Calculated properties

At the one-shot HSE06 on r²SCAN+rVV10 orbitals and geometries level, a slab model of the monoclinic Hf0.5Zr0.5O2 (-111) surface (P21/c, free-standing, 5 cation layers) (alternating Hf and Zr planes, +3% biaxial strain, clean surfaces) (remark: not checked against measurements) shows a surface energy σ (mean of both faces, relative to the equally strained crystal) of 1.22 J/m2, an energy relative to the unstrained bulk monoclinic (P21/c) phase of 423.2 meV per cation and a total energy of the uncleaved crystal at matching strain relative to that of undeformed monoclinic bulk (space group P21/c) of 68.6 meV per cation.

According to r²SCAN+rVV10, an unsupported (101) nanosheet comprising 5 cationic layers of t-HfO2 (P42/nmc) (indexed with a = 3.6 Å, b = 3.6 Å, c = 5.2 Å, O adatoms in a peroxo configuration, 1 per 45 Å² cell on each face) (remark: not checked against measurements) has a surface energy σ (mean of both faces, relative to the crystal and free O2 at 0 K) of 1.49 J/m2, a ΔE vs. bulk m-phase (P21/c) and free O2 at 0 K of 543.7 meV per cation, an energy of the parent bulk crystal relative to the bulk monoclinic (P21/c) phase of 127.8 meV per cation, a chemisorption energy per O from O2 as a peroxo species on the bare film (negative when favoured) of -0.185 eV, a magnitude of the vacuum-level step across the film of 0.00 eV and an IP − IP_bare (each from the bulk valence band edge and averaged over both faces) of 0.60 eV.

At the PBEsol on r²SCAN+rVV10 geometries level, an isolated slab with 5 metal-atom layers built from bulk ferroelectric Pca21 ZrO2 in the (111) orientation (P ∥ c, 3 H2O(ads) per face and 1 H⁺ transferred (+ face → − face) per 46 Å² cell) (remark: not checked against measurements) shows a surface energy σ (mean of both faces, relative to the crystal and free H2O at 0 K) of -0.08 J/m2, a ΔE vs. bulk m-phase (P21/c) and free H2O at 0 K of 29.0 meV per cation, an energy of the parent bulk crystal relative to the bulk monoclinic (P21/c) phase of 52.3 meV per cation and a reaction energy ΔE_rxn for H2O uptake (per cell, bare-film reference, negative if downhill) of -7.840 eV.